Computed values

| formula | space group | theory | longitudinal wave speed c_L in a polycrystal [km/s] | transverse elastic wave velocity in the polycrystal [km/s] | elastic-constant Debye temperature T_D [K] |
|---|---|---|---|---|---|
| ordered CsAuTe2.5Se0.5 | C2 | PBEsol | 2.023 | 1.045 | 106.1 |
| ordered Y2As0.5Sb0.5Bi | Cmmm | PBEsol | 4.055 | 2.319 | 252.0 |